Computed values

compound & system & functional & remark & smallest bond length d(Ru–Ru) [Å] & Ru-Ru bond length (max) [Å] & interatomic distance of the Ru-O bond (substrate to adsorbate) [Å] & interatomic distance of the Ru-C bond (substrate to adsorbate) [Å] \\
\hline
Ru(0001), with a quarter layer of O in hcp hollows (2×2) & surface Ru atom (bonded to 9 Ru, and to O and C of the adsorbate; 1.2 Å below the adsorbate-free surface's top heavy atom; one of 2 alike) beside the adsorbed product of the step Ru(dmbd)(CO)3 → Ru(dmbd)(CO)2* + CO* (dmbd = 2,3-dimethylbutadiene), coverage 0.99 per nm² & r2SCAN+rVV10 & the product may have lower forms & 2.55 & 2.73 & 2.18 & 2.29 \\